DFT results

| crystal | symmetry | theory | lowest Γ-point phonon frequency excluding acoustic modes (imaginary reported as negative) [cm⁻¹] |
|---|---|---|---|
| CaLiP | P6₃/mmc | rev-vdW-DF2 | 101.5 |